Calculated properties

Within transition-state theory on optB88-vdW//r2SCAN+rVV10 (no better than guessing on published processes), the initial uptake of RuO4 after the inhibitor butyl(dimethylamino)dimethylsilane (100 Pa; a layer with a one-molecule gap in each cell wherever it stays) on pair of bare Ru(0001) and, as its reference, amorphous SiO2 with 4.1 OH/nm² (precursor at 10 Pa) (remark: r2SCAN+rVV10 missed its lab check on sticking probabilities; first steps on ideal surfaces, not a film's selectivity; one patch of a glass that a learned potential made; the limits are for a further step that takes 1 s or no time; the slab has a lower form; this approach missed its lab check on selectivity; uptake on Ru(0001) may be too high; uptake on SiO2 may be too high) is found to have a log10 uptake-rate ratio, Ru(0001) over SiO2, at 350 °C (lower bound) of 7.7 and an upper estimate of log10 of the uptake rate on Ru(0001) relative to SiO2 at 350 °C of 9.6.